r²SCAN+rVV10 run on GaN(0001) with 75% of the surface Ga atoms terminated by NH2 and 25% by NH3, after replacement of 1.0 NH2/nm² with Cl, lateral cell area of 1.05 nm² (remark: the polar slab has an unscreened field) finished: shift of the vacuum level from the unmodified surface, relative to the potential deep in the slab = 0.31 eV
HSE06//r²SCAN+rVV10 run on β-Si3N4(10-10) with 4.5 NH2 and 4.5 NH per nm², after replacing 3.0 NH2 per nm² by F, lateral cell area of 1.32 nm² finished: shift of the vacuum level from the unmodified surface, relative to the potential deep in the slab = 1.00 eV